Calculated properties

With rev-vdW-DF2, we obtain for one Sb atom replacing an Si atom in the topmost plane of the C54-TiSi2(131) surface terminated by both Si and Ti (axis convention a < b < c) a z(Sb) − z(top atoms of clean surface) of 0.59 Å, an off-centre displacement of the antimony atom of 0.59 Å, a distance from the antimony atom to its nearest titanium neighbor of 2.72 Å, a distance from the antimony atom to its nearest silicon neighbor of 2.84 Å, a partial charge on Sb from Bader analysis of -0.59 e and a maximal displacement magnitude among host atoms of 0.22 Å.

With rev-vdW-DF2, we obtain for substitutional Sb at the Ti site 0.4 Å below the Si/Ti-terminated TiSi(210) surface (cell axes ordered b < c < a, Sb displaced from the lattice site after relaxation) a z(Sb) − z(top atoms of clean surface) of 1.25 Å, an off-centre displacement of the antimony atom of 2.13 Å, a distance from the antimony atom to its nearest silicon neighbor of 2.63 Å, a distance from the antimony atom to its nearest titanium neighbor of 2.80 Å, a partial charge on Sb from Bader analysis of -0.09 e and a maximal displacement magnitude among host atoms of 0.24 Å.